Compound, Symmetry, Method, Effective mass of electrons [m₀]
orthorhombic Ca3(BO3)2, "Pnnm, #58", r²SCAN, 0.58